First-principles data

Compound  Space group  Method  Result
Pt$_2$Ag$_3$Zn$_4$ intermetallic  No. 12  r2SCAN  heat of formation -0.28 eV atom⁻¹
Ca$_8$Pt$_2$Sn intermetallic  No. 12  r2SCAN  mean atomic volume 30.5 Å³/atom
Ni$_2$Ir intermetallic  No. 71  r2SCAN  heat of formation 0.02 eV atom⁻¹
Bi$_3$CrSe$_6$ (bismuth chromium selenide)  No. 11  r²SCAN+rVV10  mean energy of the filled selenium 4p states measured from the valence band edge -2.79 eV
C$_{10}$H$_8$N$_2$O$_4$S  No. 2  r²SCAN+rVV10  electron DOS mass m$_{de}$ 5.1 m₀; CB effective density of states at 300 K 2.9e+20 cm^-3; energy separation to the next conduction band 0.38 eV; effective mass of holes 5.0 m₀; hole density-of-states effective mass 5.5 m₀; effective density of states for holes at T = 300 K 3.3e+20 cm^-3
Sn$_4$GeSe$_5$  No. 79  r²SCAN+rVV10 shifted to the HSE06 gap  ordinary index n$_o$ at 589 nm (E ⊥ c) 5.64; index of refraction for c-polarized light (589 nm) 5.07
Y2AlSi  Amm2  r2SCAN  minimum Al–Si interatomic distance 2.54 Å; minimum Y–Si interatomic distance 3.03 Å; minimum Y–Al interatomic distance 3.04 Å
HfCu$_2$SeS$_2$  No. 12  r2SCAN  electron DOS mass m$_{de}$ 1.1 m₀; CB effective density of states at 300 K 3e+19 cm^-3; energy separation to the next conduction band 0.61 eV; effective mass of holes 0.87 m₀; hole density-of-states effective mass 1.3 m₀; effective density of states for holes at T = 300 K 3.7e+19 cm^-3
Li$_2$Ce$_2$Ge$_3$ (lithium cerium germanide)  No. 63  r2SCAN  Ce 5d contribution to N(E$_F$) in states per eV per Ce atom 0.27; Ce 4f contribution to N(E$_F$) in states per eV per Ce atom 0.55; Ge 4s contribution to N(E$_F$) in states per eV per Ge atom 0.007; Ge 4p contribution to N(E$_F$) in states per eV per Ge atom 0.17
Fr3CrF6  Fm-3m  r²SCAN+U  mean atomic volume 22.0 Å³/atom
Sc10B2Cl15  P-1  r2SCAN  N(E$_F$) 0.35 per eV per atom
CuF (copper fluoride)  No. 141  r2SCAN  ⟨V$_{Bader}$⟩(Cu) 13.5 Å3; ⟨V$_{Bader}$⟩(F) 14.1 Å3